Within DFT (PBEsol), SrYPb6 (Fm-3m) (remark: doubtful) is found to have an enthalpy of mixing ΔH_mix from the Pm-3m end members YPb3 and SrPb3 of 1.645 meV/atom.